{"formula": "fluorinated bixbyite In2O3(111), with 10.1 F per nm²", "case": "etch step *InF3 + *O + HF(g) + H2O(g) → *InF3-F + *O-H + H2O(g) (HF splitting its H-F bond over InF3 and O, with H2O as the proton's relay), at a site with one In that starts bonded to O at 2.09, O at 2.17, O at 2.29, F at 2.11, F at 2.16 and F at 2.24 Å, 1.78 nm² cell", "xc": "r2SCAN+rVV10", "remark": "a surface atom is also pulled from its site; the surface has many forms, and lower ones may exist", "change in perpendicular dipole moment per cell from the starting surface to the end of the step (positive towards the vacuum, any evolved gas removed) [e Å]": 0.08}
{"formula": "slab of Ge(111) whose top-layer atoms are each capped with one H", "case": "etch step (*Ge)GeH2(OH) + HF(g) → *GeH + GeH2F(OH)(g) (HF breaking the last Ge-Ge back bond), 1.25 nm² cell", "xc": "r2SCAN+rVV10", "outward dipole moment of the cell at the TS relative to the unreacted surface [e Å]": 0.11, "Hirshfeld atomic charge q(F) of the reacting atom at the TS [e]": -0.24, "Hirshfeld atomic charge q(H) of the reacting atom at the TS [e]": 0.00, "change in perpendicular dipole moment per cell from the starting surface to the end of the step (positive towards the vacuum, any evolved gas removed) [e Å]": 0.14}